alpha-gallium nitride, Fe_Ga–Li_i center, charge +1, spin 5/2, about Cs symmetry, nucleus: N with 3 Ga at 1.94 to 1.95 Å and 1 Fe at 1.96 Å, 1.96 Å from the atom with the most spin, mean of 2 alike
functional: HSE06
isotropic ¹⁴N hyperfine coupling a: 4.85 MHz
axial ¹⁴N hyperfine coupling b (A∥ = a + 2b): 1.01 MHz
quadrupole coupling eQVzz/h of ¹⁴N: -0.73 MHz
field-gradient asymmetry η: 0.10
net spin on the atom (in its Voronoi cell): 0.169 electrons
net s spin on the atom (in its PAW sphere): 0.009 electrons

w-aluminum nitride, Hg_Al center, charge 0, spin 1/2, about C3v symmetry, nucleus: N with 3 Al at 1.89 Å and 1 Hg at 2.27 Å, with the most spin
functional: DD-PBE0 on HSE06 geometries
isotropic ¹⁴N hyperfine coupling a: 15.6 MHz
axial ¹⁴N hyperfine coupling b (A∥ = a + 2b): 26.7 MHz
quadrupole coupling eQVzz/h of ¹⁴N: 5.33 MHz
net spin on the atom (in its Voronoi cell): 0.539 electrons

hexagonal boron nitride, B_N–Mg_B center, at the measured lattice, charge 0, spin 1/2, about C1 symmetry, nucleus: N with 3 B at 1.45 to 1.47 Å, 2.52 Å from the atom with the most spin
functional: DD-PBE0 on HSE06 geometries
isotropic ¹⁴N hyperfine coupling a: -0.02 MHz
axial ¹⁴N hyperfine coupling b (A∥ = a + 2b): 1.11 MHz
net spin on the atom (in its Voronoi cell): 0.019 electrons